First-principles data

When Y3C12Sb2 (space group P-3m1) (spin-orbit: if heavy) is calculated with the Boltzmann equation for a metal (on r2SCAN's electron-phonon coupling, with PBEsol's spin-orbit correction), the r2SCAN electron-phonon resistivity at 300 K, SOC-corrected where applicable is 20.13 μΩ·cm, the phonon-limited resistivity along the most conductive direction at 300 K is 15.30 μΩ·cm, the resistivity anisotropy ρ_max/ρ_min is 3.57, the r2SCAN electron mean free path at 300 K, including any spin-orbit correction is 12.7 nm, the electron transport relaxation time τtr at 300 K (Drude model, r2SCAN, incl. any SOC correction) is 16.8 fs and the r2SCAN square-wire resistivity ρ (w = 8 nm, T = 300 K, any SOC correction included) is 33.0 μΩ·cm.